Simulation summary

compound; space group; system; functional; remark; result
La3BiO; R-3m; C substituting for O, 1 in 7; r2SCAN; -; DOS within ~0.4 eV of EF 0.966 states/eV per atom
A-site-ordered perovskite Cu3LaO12Ru4; -; F on the O site (F_{O}), substitution level 1/24; HSE06; doubtful: the cell isn't fully relaxed; DOS within ~0.4 eV of EF 0.327 states/eV per atom
tetragonal CuPd14Ta; No. 123; Fe on the Pd site (Fe_{Pd}) (site 3 of 5), substitution level 1/28; r2SCAN; doubtful: the average over energy may be far from the value at the Fermi level itself, and can even change the other way; DOS within ~0.4 eV of EF 0.856 states/eV per atom
MgNi2AsO6; R3; -; BLYP+SOC; -; "DOS within ~0.4 eV of EF 0.262 states/eV per atom; largest local magnetic moment (spin contribution) 1.287 μB; magnitude of the largest atomic orbital magnetic moment 0.087 μB"
orthorhombic In3Mg2Rh; No. 51; neutral Mg self-interstitial (Mg_{i}), calculated in a cell of 24 atoms; WC; -; DOS within ~0.4 eV of EF 0.300 states/eV per atom
hexagonal Cu2In3Ti3; No. 189; -; optB86b-vdW; -; "DOS within ~0.4 eV of EF 0.830 states/eV per atom; spin polarization ratio near the Fermi energy -5.82 %; largest local magnetic moment (spin contribution) 0.147 μB"
Ba3Mg2In7; R-3m; -; SOGGA; -; DOS within ~0.4 eV of EF 0.481 states/eV per atom
tetragonal CoFe2Ni9; No. 123; Al on the Co site (Al_{Co}), substitution level 1/4; r²SCAN+rVV10; -; "DOS within ~0.4 eV of EF 0.719 states/eV per atom; spin polarization ratio near the Fermi energy -60.67 %; total magnetization of the cell 55.22 μB; largest local magnetic moment (spin contribution) 3.180 μB"